Simulation summary

## Nb3Ni2 (space group I4/mmm, no. 139)
r2SCAN results
remark: +1.34 eV on another face
hydrogen adsorption energy minus chlorine adsorption energy with the r2SCAN meta-GGA functional: 1.79 eV